InGa3Sb4 in P-43m, no. 215 by r2SCAN+rVV10 -> incompressibility 53 GPa
Ta2Si in I4/mcm, no. 140 by DFT-r2SCAN -> spin polarization of the current (negative for minority spin) 0.00 %, lowest intraband plasma frequency over all polarization directions 3.29 eV, maximum directional plasma frequency ω_p,max 3.95 eV, bulk resistivity times mean free path, ρ_0λ 17.2 10⁻¹⁶ Ω m², best-axis ρλ product 14.9 10⁻¹⁶ Ω m², highest ρλ among the transport axes 18.7 10⁻¹⁶ Ω m²
V5P3(0001) in P6_3/mcm, no. 193 by DFT-r2SCAN -> surface energy σ 1.62 J/m2
K3Cd2SbO6 in C2/m, no. 12 by DFT-r2SCAN -> V/N 14.7 Å³/atom
Cs2SnSe3 in C2/m, no. 12 by r2SCAN+rVV10 -> mass per unit volume 4.38 g/cm3, signed distance to the hull of all other phases (positive above) -29 meV atom⁻¹, atomization energy per atom 3.30 eV atom⁻¹
BaLu2O4 in Cmcm, no. 63 by PBE0 -> static dielectric constant κ 18.8
In3Al5O12 in Ia-3d, no. 230 by DFT-HSE06 -> theoretical band gap 4.22 eV
Bi3ScO6 in R-3, no. 148 by DFT-HSE06 -> theoretical band gap 3.39 eV